Simulation summary

Within DFT-PBEsol, the (101) surface plane of CsCo<sub>2</sub>S<sub>2</sub> (cesium cobalt sulfide) in I4/mmm, no. 139 (7.1 Å slab) is found to have an average DOS within approximately ±0.2 eV of the Fermi level of 0.657 states/eV per atom and a maximum site-projected spin moment of 0.000 μ_B.

Within DFT-PBEsol, BiSO<sub>3</sub>F(010) in P2<sub>1</sub>/m, no. 11 (14.2 Å slab) is found to have an ionization energy of 6.3 eV.

Within BLYP+U, BaFeO6I in P312 (remark: not the ground state) is found to have a maximum site-projected spin moment of 4.310 μ_B.

ZrSe (zirconium selenide) in P6<sub>3</sub>/mmc, no. 194 was studied in DFT-r2SCAN, where its mass per unit volume equals 7.072 g/cm^3, its average nearest-neighbor distance ⟨d<sub>NN</sub>⟩ equals 2.755 Å and its average distance d<sub>avg</sub> from Zr to the 8 nearest atoms equals 2.947 Å.

Within HISS, a tungsten dopant on a tin site in Cu<sub>2</sub>ZnSnS<sub>4</sub> (copper zinc tin sulfide) in I-4, no. 82 (on 1 of 4 sublattice sites) is found to have a calculated largest energy gap near the Fermi level of 1.560 eV, a calculated HOMO-LUMO gap of 1.560 eV, a net spin magnetization integrated over the cell of 2 μ_B and a maximum site-projected spin moment of 1.251 μ_B.

GdCuOSe(100) in P4/nmm, no. 129 (5.8 Å slab) was studied in HISS (remark: doubtful: it includes the strain energy of another functional's geometry), where its surface energy γ equals 1.1 J/m².

Within DFT-HSE06, the (110) surface plane of Rh-Co compound Rh<sub>3</sub>Co<sub>7</sub> in Amm2, no. 38 (3.9 Å slab) (remark: doubtful: it includes the strain energy of another functional's geometry) is found to have a surface energy γ of 1.8 J/m².

A neutral native vanadium interstitial in Ca<sub>2</sub>VN<sub>3</sub> (calcium vanadium nitride) in Cmc2<sub>1</sub>, no. 36 (relative to the pure elements, supercell of 36 atoms) was studied in BEEF-vdW (remark: doubtful: it includes the strain energy of another functional's geometry), where its E<sub>form</sub> equals 3.6 eV.

Within DFT-r2SCAN, Ta substituting for Nb in A15 Nb3Ge in Pm-3n (1 in 24) is found to have a substitutional energy of 0.2 eV.

Within r2SCAN+SOC, the Ca-Pd-In compound Ca<sub>2</sub>PdIn in P4/mmm, no. 123 is found to have an average DOS within approximately ±0.4 eV of the Fermi level of 0.493 states/eV per atom.

Within DFT-r2SCAN, the Mn-Co-Ni compound Mn<sub>4</sub>Co<sub>3</sub>Ni in P4/mmm, no. 123 is found to have an E<sub>f</sub> of -0.2 eV per atom.

A zirconium dopant on a scandium site (site 2 of 3) in Sc<sub>3</sub>InAl<sub>2</sub>N<sub>6</sub> (scandium indium aluminum nitride) in Pm, no. 6 (on 1 of 6 sublattice sites) was studied in DFT-HSE06 (remark: doubtful: it includes the strain energy of another functional's geometry), where its substitutional energy equals 1.3 eV.

Within DFT-PBEsol, the (001) surface plane of Hf-Al compound Hf<sub>8</sub>Al in I4/mmm, no. 139 (8.5 Å slab) is found to have a workfunction of 4.0 eV.

A neutral native titanium interstitial in Hf<sub>2</sub>Ti<sub>2</sub>N<sub>3</sub> (hafnium titanium nitride) in P-1, no. 2 (35 atoms per supercell) was studied in MS-PBEl, where its average DOS within approximately ±0.4 eV of the Fermi level equals 0.415 states/eV per atom.

the Ta-Pt compound TaPt in P4/nmm, no. 129 was studied in DFT-PBEsol, where its average DOS within approximately ±0.4 eV of the Fermi level equals 0.505 states/eV per atom.

Within DFT-HSE06, Cs4K3RbCd8Sb4As4 in P1 is found to have a volume per atom of 33 Å³/atom.